According to rev-vdW-DF2, the band of the O-H stretch of OH bonded to Si (2 modes per cell) at the reacting site after the step O-HfBr3* + H2O → O-HfBr2(OH)* + HBr (earlier: HfBr4 binds at O-H and loses Br as HBr) on hydroxylated α-cristobalite SiO2(101) (single silanols, 4.9 OH/nm²) (in-plane cell area of 1.6 nm²) (remark: the product may have lower forms) has a ⟨d⟩ of the stretching bonds of 0.975 Å.